Computed values

We ran r²SCAN on Cu2MgGeSe4 (space group Pmn21) and found that its bulk elastic modulus is 62 GPa. When DyMgPd (space group P-62m) is calculated with r²SCAN, the bulk elastic modulus is 77 GPa. We ran r²SCAN on pyrite-type NiAs2 (space group Pa-3) and found that its bulk elastic modulus is 127 GPa. We ran r²SCAN on Ti4SiC2 (space group Cmcm) and found that its bulk elastic modulus is 166 GPa. We ran r²SCAN on Sc2MgZn3 (space group P-3m1) and found that its bulk elastic modulus is 76 GPa. When Rb2TiV2O8 (space group P4bm) is calculated with r²SCAN, the bulk elastic modulus is 40 GPa. When CdAlSbS (space group Pca21) is calculated with r²SCAN, the bulk elastic modulus is 54 GPa. When Ba2Ni3N2 (space group Aea2) is calculated with r²SCAN, the bulk elastic modulus is 80 GPa.